Computed values

Crystal, Space group, System, Theory, Remark, E_surf [J m-2]
GaZnCa₆, I4/mmm, "(100) facet, film thickness 13.1 Å", MACE-MPA-0 (machine-learned potential), -, 0.51
cubic AlNaCs₂F₆, -, "(110) facet, film thickness 9.1 Å", DFT (PBEsol), -, 0.38
AlGa₂Pd₄Ca, R-3m, "(10-10) facet, film thickness 6.2 Å", HSE06 hybrid DFT, doubtful: it includes the strain energy of another functional's geometry, 1.25
Al₆Cu₅Rh, Cmmm, "(010) facet, film thickness 12.6 Å", GAM, doubtful: it includes the strain energy of another functional's geometry, 1.51